First-principles data

LDA gives NbMo3S8 in P-6m2 (remark: doubtful) a density of states within about 0.4 eV of the Fermi energy of 0.186 states/eV per atom.
PBEsol predicts that CrTiCN in Cm, No. 8 (at p = 3 GPa) has a density of states within about 0.4 eV of the Fermi energy of 0.405 states/eV per atom and a largest atomic spin magnetic moment of 1.684 μ_B.
PBE predicts that NaSb$_{3}$O$_{9}$ in P6/mmm, No. 191 has a density of states within about 0.4 eV of the Fermi energy of 0.509 states/eV per atom.
PBE predicts that HgBa2Ca2Pd3O8 in P4/mmm has a density of states within about 0.4 eV of the Fermi energy of 0.232 states/eV per atom.
optB86b-vdW predicts that Pb4FeRuTa2O12 in I4/mmm has a density of states within about 0.4 eV of the Fermi energy of 0.190 states/eV per atom, a near-E$_{F}$ spin polarization of -64.50 % and a largest atomic spin magnetic moment of 3.715 μ_B.
PBEsol predicts that HfVTiN$_{3}$ in P3m1, No. 156 has a density of states within about 0.4 eV of the Fermi energy of 0.508 states/eV per atom.
PBE+D3(BJ) gives ordered Zr$_{0.5}$Ti$_{0.5}$SeS in P3m1, No. 156 (biaxially strained by +0.5% in the (0001) plane) a density of states within about 0.4 eV of the Fermi energy of 0.237 states/eV per atom, a total energy per atom referenced to zero strain of 0.374 meV per atom and an average in-plane stress (tensile positive) of 0.642 GPa.
r2SCAN predicts that ordered W$_{0.75}$Mo$_{0.25}$Se$_{0.5}$Te$_{1.5}$ in Pm, No. 6 has a density of states within about 0.4 eV of the Fermi energy of 0.232 states/eV per atom.
LDA predicts that GaB5N4As2 in Amm2 (on the lattice of GaB5N4P2) has a density of states within about 0.4 eV of the Fermi energy of 0.078 states/eV per atom.
PBEsol gives Th$_{3}$Tl$_{5}$ in Cmcm, No. 63 (biaxially strained by +0.5% in the (001) plane) a density of states within about 0.4 eV of the Fermi energy of 0.619 states/eV per atom, a total energy per atom referenced to zero strain of 0.546 meV per atom and an average in-plane stress (tensile positive) of 0.647 GPa.
PBE predicts that Pt$_{4}$B$_{3}$ in C2/c, No. 15 has a density of states within about 0.4 eV of the Fermi energy of 0.231 states/eV per atom.
r2SCAN predicts that Ir$_{2}$AgCuAl$_{12}$ in P3m1, No. 156 has a density of states within about 0.4 eV of the Fermi energy of 0.284 states/eV per atom.
PBE gives MnFe2Pt4Ni5 in P4mm a density of states within about 0.4 eV of the Fermi energy of 0.858 states/eV per atom, a near-E$_{F}$ spin polarization of -33.45 % and a largest atomic spin magnetic moment of 3.364 μ_B.
vdW-DF-C09 gives Hf$_{3}$Mo$_{3}$C$_{2}$N$_{4}$ in P$\bar{3}$m1, No. 164 a density of states within about 0.4 eV of the Fermi energy of 0.447 states/eV per atom.
PBE gives AgCuO$_{4}$ in Imma, No. 74 (ε_[010] = +2%, uniaxial) a density of states within about 0.4 eV of the Fermi energy of 0.727 states/eV per atom, a near-E$_{F}$ spin polarization of -2.82 %, a largest atomic spin magnetic moment of 0.070 μ_B, a total energy per atom referenced to zero strain of 1.725 meV per atom and an applied uniaxial stress (σ > 0 for tension) of 2.097 GPa.
rev-vdW-DF2 predicts that WNb2ReS8 in Pmm2 (-1% biaxial strain in the (001) plane) has a density of states within about 0.4 eV of the Fermi energy of 0.281 states/eV per atom, a total energy per atom referenced to zero strain of 1.903 meV per atom and an average in-plane stress (tensile positive) of -1.461 GPa.